crystal; system; functional; remark; total electron-impact ionization cross section Q_ion(10 eV) [Å²]; total electron-impact ionization cross section Q_ion(12 eV) [Å²]; total electron-impact ionization cross section Q_ion(15 eV) [Å²]; total electron-impact ionization cross section Q_ion(20 eV) [Å²]; total electron-impact ionization cross section Q_ion(30 eV) [Å²]; total electron-impact ionization cross section Q_ion(50 eV) [Å²]
gaseous GaFI; name: fluoroiodogallium; binary-encounter-Bethe (BEB) theory on Hartree-Fock orbitals with an ωB97M-V threshold; not checked against measurements; 0.0951; 0.747; 2.12; 4.13; 6.60; 8.35
gaseous NBr2; name: nitrogen dibromide; binary-encounter-Bethe (BEB) theory on Hartree-Fock orbitals with an ωB97M-V threshold; not checked against measurements; 0.0302; 0.432; 1.75; 4.00; 6.85; 9.01
gaseous GaMe2(dmae); name: (2-dimethylaminoethoxo)dimethylgallium; binary-encounter-Bethe (BEB) theory on Hartree-Fock orbitals with an ωB97M-V threshold; not checked against measurements; 0.268; 0.803; 2.36; 6.89; 14.0; 20.5
gaseous CI4; name: tetraiodomethane; binary-encounter-Bethe (BEB) theory on Hartree-Fock orbitals with an ωB97M-V threshold; not checked against measurements; 0.658; 3.03; 7.22; 13.0; 19.2; 22.6
gaseous SiFBrI2; name: bromofluorodiiodosilane; binary-encounter-Bethe (BEB) theory on Hartree-Fock orbitals with an ωB97M-V threshold; not checked against measurements; 0.0323; 0.934; 3.69; 7.84; 12.9; 16.3
gaseous SbBr; name: antimony monobromide; binary-encounter-Bethe (BEB) theory on Hartree-Fock orbitals with an ωB97M-V threshold; not checked against measurements; 0.585; 1.34; 3.18; 5.51; 8.01; 9.26
gaseous GeH2Cl; name: chlorogermyl radical; binary-encounter-Bethe (BEB) theory on Hartree-Fock orbitals with an ωB97M-V threshold; not checked against measurements; 0.140; 0.400; 1.38; 3.31; 5.74; 7.37
gaseous NMe2; name: dimethylaminyl radical; binary-encounter-Bethe (BEB) theory on Hartree-Fock orbitals with an ωB97M-V threshold; "not checked against measurements; its ionization threshold is unsure"; 0.0345; 0.196; 0.669; 2.14; 4.61; 6.84